formula & space group & case & method & remark & excess energy over the bulk crystal (0 K, surplus atoms referred to Al metal) [eV/atom] & excess energy per nominal surface area (0 K, surplus atoms referred to Al metal) [J/m²] \\
\hline
Al3Ti & I4/mmm & free-standing 1.13 nm thick (101) film, D022 structure, 13 atomic layers, both faces Al-terminated and cut 0.87 Å above the next Al layer & RPBE on rescaled r2SCAN geometries & not checked against measurements & 0.251 & 1.42 \\